Calculated properties

Within r²SCAN, ZrNiCdAl [P-6m2] (on the lattice of ZrNiAuAl) is found to have a calculated band gap of 0.00 eV.
Within PBEsol+D3, As1 Ga2 In1 P2 [I-4m2, no. 119] (under 2 GPa pressure) is found to have a calculated band gap of 0.85 eV.
Br3 Li6 N1 [P-3m1, no. 164] (with the lattice vectors of Li6NCl3) was studied in HSE06, where its calculated band gap equals 3.12 eV.
CsMg2Cd2P3 [P4mm] was studied in BLYP, where its calculated band gap equals 1.18 eV.
Ac1 Cs1 Se1 Te1 [R3m, no. 160] (ε = -2.4% along [0001], all other strain components zero) was studied in PBEsol+SOC, where its calculated band gap equals 1.62 eV.
Within HISS, Bi1 In5 S2 Se2 Te5 [Cm, no. 8] is found to have a calculated band gap of 0.98 eV.
Within HSE06, Ag1 Al5 [P1, no. 1] is found to have a calculated band gap of 0.00 eV.
ditungsten nitride [Pnnm, no. 58] was studied in HISS+SOC, where its calculated band gap equals 0.00 eV.
As measured, MgTe (P63mc) has a band gap of 3.49 eV (β, wurtzite, direct). Within HSE06, wurtzite magnesium telluride is found to have a calculated band gap of 3.31 eV.
Within rSCAN, L10 IrMn [P4/mmm, no. 123] (+1.8% shear, axes [110] and [001]) is found to have a calculated band gap of 0.00 eV.
CuAl2Se3I [Cm] (at 8 GPa) was studied in r²SCAN, where its calculated band gap equals 1.67 eV.
Ca1 Ga1 Sc1 [P63/mmc, no. 194] was studied in r²SCAN, where its calculated band gap equals 0.00 eV.
Within GW (G₀W₀@HSE06), GaAl2BSb4 [Pm] is found to have a calculated band gap of 0.99 eV.
InAu2Bi [P1] was studied in PBEsol, where its calculated band gap equals 0.00 eV.
Within B3LYP, dipotassium diselenide [Cmce, no. 64] is found to have a calculated band gap of 2.92 eV.
Within WC, Li1 Pt1 V1 Zn1 [F-43m, no. 216] (with the lattice vectors of LiNbPtZn) (remark: doubtful: the gap is so narrow that the bands may be crossed or inverted) is found to have a calculated band gap of 0.06 eV.